Computed values

amorphous Ni60Nb40 with one Ni atom replaced by Ga, site-averaged / RPBE on r2SCAN geometries (remark: not checked against measurements; a learned potential made the glass; only 2 sites gave a value; sites were chosen for an easy hop of the host's atom) / attractive interaction energy with a neighbouring Ni vacancy (negative if repulsive): 0.14 eV / Em into a neighbouring V_Ni: 0.06 eV
amorphous Ni55W45 with one Ni atom replaced by Ge, site-averaged / PBEsol on r2SCAN geometries (remark: not checked against measurements; a learned potential made the glass; only 2 sites gave a value; sites were chosen for an easy hop of the host's atom) / attractive interaction energy with a neighbouring Ni vacancy (negative if repulsive): 0.11 eV / Em into a neighbouring V_Ni: 0.92 eV
amorphous Ni50Ta50 with one Ni atom replaced by Ti, site-averaged / r²SCAN (remark: not checked against measurements; a learned potential made the glass; only 2 sites gave a value; sites were chosen for an easy hop of the host's atom) / attractive interaction energy with a neighbouring Ni vacancy (negative if repulsive): 0.06 eV